Task: estimate the r²SCAN+rVV10 result for the reaction Zn-O + NH3 → Zn-NH2 + H-O of one molecule with one Zn-O bond in amorphous-phase InGaZnO₄ (at one 1.95 Å bond picked for a low transition state and for a low product, with the attacked Zn bonded to 4 O, and the leaving O to 2 Zn, 1 Ga and 1 In at angles of 90°, 104° and 157° to the bond, in the product) (remark: a learned potential made the glass; other bonds change too; the attacked bond doesn't fully break).
Answer: net charge on the attacked Zn by Bader partitioning 1.32 e, partial charge (Bader) on the leaving O -1.30 e, q_Bader(N of the molecule) -1.29 e and q_Bader(transferred H) 0.64 e